Task: estimate the PET-OMat-S+D3(BJ) (machine-learned potential) result for In2AlP3 (space group Imm2) (remark: without LO-TO splitting).
Answer: highest-frequency Γ mode without LO–TO splitting 428 cm⁻¹

Task: estimate the MACE-MPA-0 (machine-learned potential) result for Zr₂PdPtGe₂ (space group Pmc2₁) (remark: without LO-TO splitting).
Answer: highest-frequency Γ mode without LO–TO splitting 232 cm⁻¹

Q: What does HSE06 give for KZrTe₂ (space group R3m) (remark: without LO-TO splitting)?
A: The highest-frequency Γ mode without LO–TO splitting is 228 cm⁻¹.

Task: estimate the PET-OMat-S (machine-learned potential) result for LiZrIrSn (space group F-43m) (remark: without LO-TO splitting).
Answer: highest-frequency Γ mode without LO–TO splitting 364 cm⁻¹

Q: What does HSE06+D3(BJ) give for C₇H₁₃Cl₂N (space group P2₁2₁2₁) (at 2 GPa) (remark: without LO-TO splitting)?
A: The highest-frequency Γ mode without LO–TO splitting is 3187 cm⁻¹.

Task: estimate the MACE-MPA-0 (machine-learned potential) result for AuPt₂CoGe₂ (space group P-6m2) (remark: without LO-TO splitting).
Answer: highest-frequency Γ mode without LO–TO splitting 211 cm⁻¹

Q: What does PET-OMat-S (machine-learned potential) give for V₅MnFe₄ (space group P4/mmm) (remark: without LO-TO splitting)?
A: The highest-frequency Γ mode without LO–TO splitting is 326 cm⁻¹.

Q: What does PBEsol give for Nb6C5N (space group P-31m) (remark: without LO-TO splitting)?
A: The highest-frequency Γ mode without LO–TO splitting is 733 cm⁻¹.